Computed values

Hf$_2$ZrSe$_6$, two-dimensional structure / r2SCAN meta-GGA / mean in-plane Young's modulus of the sheet: 71.41 N/m
boron nitride, two-dimensional structure / DFT (PBE) / mean in-plane Young's modulus of the sheet: 275.1 N/m
AlBN2, sheet / DFT-LDA / mean in-plane Young's modulus of the sheet: 156.3 N/m
ordered In$_{0.75}$Ga$_{0.25}$Te, two-dimensional structure / SevenNet-0 (machine-learned potential) / mean in-plane Young's modulus of the sheet: 29.96 N/m / energy of mixing from InTe and GaTe as such sheets: 11.69 meV/atom
ordered PbSnSe$_{0.5}$S$_{1.5}$, two-dimensional structure / DFT (PBEsol) / mean in-plane Young's modulus of the sheet: 51.45 N/m
molybdenum disulphide, two-dimensional structure / GFN1-xTB (tight binding) / mean in-plane Young's modulus of the sheet: 78.79 N/m
B$_2$PN, two-dimensional structure / r2SCAN meta-GGA / mean in-plane Young's modulus of the sheet: 184.9 N/m
Ga4TeSeS2, sheet / DFT (PBEsol) / mean in-plane Young's modulus of the sheet: 70.51 N/m
Hf2Te3Se, sheet / DFT (PBE) (remark: doubtful: differences from other cells or methods may come from unequal k-meshes, smearings or other settings) / mean in-plane Young's modulus of the sheet: 49.08 N/m
PbSnSeS, two-dimensional structure / DFT (PBE) / mean in-plane Young's modulus of the sheet: 48.31 N/m
niobium disulphide, two-dimensional structure / PET-MAD-S 1.6 (machine-learned potential) / mean in-plane Young's modulus of the sheet: 73.66 N/m
In5GaSe6, sheet / SevenNet-l3i5 (machine-learned potential) / mean in-plane Young's modulus of the sheet: 40.53 N/m
HAlO$_2$, two-dimensional structure / DFT (PBEsol) / mean in-plane Young's modulus of the sheet: 174.8 N/m
MoSe2, sheet / GFN1-xTB (tight binding) / mean in-plane Young's modulus of the sheet: 74.17 N/m
Ga$_6$Te$_3$SeS$_2$, two-dimensional structure / DFT (PBEsol) / mean in-plane Young's modulus of the sheet: 65.44 N/m
hafnium diselenide, two-dimensional structure / DFT (PBEsol) / mean in-plane Young's modulus of the sheet: 71.26 N/m
Mg$_3$Br$_5$Cl, two-dimensional structure / PET-MAD-S 1.6 (machine-learned potential) / mean in-plane Young's modulus of the sheet: 35.07 N/m
Mo$_3$Se$_2$S$_4$, two-dimensional structure / DFT (PBE) / mean in-plane Young's modulus of the sheet: 116.3 N/m
AlBP$_2$, two-dimensional structure / DFT (PBEsol) / mean in-plane Young's modulus of the sheet: 81.83 N/m
B$_4$P$_3$N, two-dimensional structure / GFN1-xTB (tight binding) / mean in-plane Young's modulus of the sheet: 143.1 N/m
Sn2Ge2P2IBr, sheet / DFT-LDA / mean in-plane Young's modulus of the sheet: 67.79 N/m
In3Ga3SeS2Te3, sheet / PET-OMAD-S (machine-learned potential) / mean in-plane Young's modulus of the sheet: 43.57 N/m
cadmium(II) bromide, two-dimensional structure / PET-OMAD-S (machine-learned potential) / mean in-plane Young's modulus of the sheet: 23.70 N/m
Ga2TeSe, sheet / r2SCAN meta-GGA / mean in-plane Young's modulus of the sheet: 68.51 N/m
Mo$_3$Se$_5$S, two-dimensional structure / Stillinger-Weber (force field) / mean in-plane Young's modulus of the sheet: 100.8 N/m
ordered HfTe$_{0.5}$Se$_{1.5}$, two-dimensional structure / CHGNet 0.3.0 (machine-learned potential) / mean in-plane Young's modulus of the sheet: 22.24 N/m
H$_4$MgMnO$_4$, two-dimensional structure / DFT (PBEsol) (remark: not the ground state) / mean in-plane Young's modulus of the sheet: 54.17 N/m / largest spin moment on one atom: 4.120 μB
Ga2SSe, sheet / DFT (PBE) / mean in-plane Young's modulus of the sheet: 70.65 N/m
gallium(II) telluride, two-dimensional structure / r2SCAN meta-GGA / mean in-plane Young's modulus of the sheet: 63.45 N/m
In$_3$AlGa$_2$S$_3$Se$_3$, two-dimensional structure / r2SCAN meta-GGA / mean in-plane Young's modulus of the sheet: 66.60 N/m
Hf2ZrS6, sheet / r2SCAN meta-GGA / mean in-plane Young's modulus of the sheet: 82.63 N/m
Al$_4$In$_2$TeSe$_3$S$_2$, two-dimensional structure / DFT (PBEsol) / mean in-plane Young's modulus of the sheet: 61.60 N/m